Computed values

According to r²SCAN+SOC, Mo3 S4 Te2 (P3m1) (remark: The undoped crystal's own electrons and holes change the coefficient by 10 μV/K or more up to 10²⁰ per cm³ at 300 K, up to 10²¹ at 600 K and up to 10²¹ at 900 K, and the second set's often at heavier doping and lower temperature too. Those values, of which some even have their sign reversed, hang on the overlap, and on giving electrons and holes the same relaxation time. r2SCAN can close a real gap. HSE06 gives these bands no gap) has a undoped conductivity over relaxation time (300 K) of 14 ×10¹⁸ per Ω m s, a undoped conductivity over relaxation time (600 K) of 18 ×10¹⁸ per Ω m s and a undoped conductivity over relaxation time (900 K) of 21 ×10¹⁸ per Ω m s.